AlMo2W (space group P42/mmc), Re atom occupying a W lattice site (ReW), 1 out of 8 / optB88-vdW / density of states within about 0.4 eV of the Fermi level: 0.451 states/eV per atom